First-principles data

Within MS-PBEl, Ge6Si5C in Cm (remark: doubtful: it includes the strain energy of another functional's geometry) is found to have a formation energy of 0.22 eV/atom.

ordered Zn0.6Hg0.4Se0.4Te0.6 in Cm was studied in DFT-PBEsol, where its formation energy equals -0.35 eV/atom.

CeCoC2 in Cc was studied in SevenNet-0 (machine-learned potential), where its formation energy equals -0.38 eV/atom.

Fe3Al2Si3 in P-1 was studied in DFT (LDA) (remark: doubtful: it includes the strain energy of another functional's geometry), where its formation energy equals -0.63 eV/atom.

Within DFT-r2SCAN, Sc2AsSe in R-3m is found to have a formation energy of -1.78 eV/atom.

FeSbSe in P21/c was studied in MACE-MPA-0 (machine-learned potential), where its formation energy equals -0.26 eV/atom.

Within N12, HfPdBi in P-62m is found to have a formation energy of -0.28 eV/atom.

Within BEEF-vdW, BaScAs in P4/nmm (remark: doubtful: it includes the strain energy of another functional's geometry) is found to have a formation energy of -0.92 eV/atom.

Measurements on Mg2TiO4 (Fd-3m) find a formation enthalpy of -3.2041 eV/atom (298 K). Mg2TiO4 in P4122 was studied in DFT-PBEsol, where its formation energy equals -2.95 eV/atom.

V3W in Cmcm was studied in PET-OMAD-S (machine-learned potential), where its formation energy equals -0.05 eV/atom.

ScAl3Ge2Se2 in I4/mmm was studied in SevenNet-0 (machine-learned potential), where its formation energy equals -0.42 eV/atom.

ordered Y2OsNiSi0.5Ge3.5 in Cm was studied in DFT-PBEsol, where its formation energy equals -0.64 eV/atom.

WSi3O8 in C222 was studied in DFT-r2SCAN, where its formation energy equals -2.36 eV/atom.

Within DFT-PBEsol, Ba3Sc4O9 in R-3m is found to have a formation energy of -3.34 eV/atom.

Within PET-OMat-S (machine-learned potential), Ag3In2GaSe6 in C2 is found to have a formation energy of -0.43 eV/atom.

Within PET-MAD-S 1.6 (machine-learned potential), Hf3Zr3GeSi2 in P-62m is found to have a formation energy of -0.65 eV/atom.

BaFeN3 in C2/m was studied in DFT-PBEsol, where its formation energy equals -0.46 eV/atom.

Within DFT (LDA), MoVS3Se in Pm (remark: doubtful: it includes the strain energy of another functional's geometry) is found to have a formation energy of -0.97 eV/atom.

CsVSe3 in C2221 was studied in DFT-r2SCAN, where its formation energy equals -1.03 eV/atom.

In6Ga3BP4As6 in C2 was studied in MACE-MPA-0 (machine-learned potential), where its formation energy equals -0.18 eV/atom.

YPdNiIn in F-43m was studied in N12 (remark: doubtful: it includes the strain energy of another functional's geometry), where its formation energy equals -0.60 eV/atom.

Within DFT-PBEsol, MoRh6Ga in P4/mmm is found to have a formation energy of -0.33 eV/atom.

Within SevenNet-l3i5 (machine-learned potential), Ba2YS3 in C2/m is found to have a formation energy of -2.02 eV/atom.

Within DFT-PBEsol, ordered AgInTe0.5Se1.5 in C2 is found to have a formation energy of -0.33 eV/atom.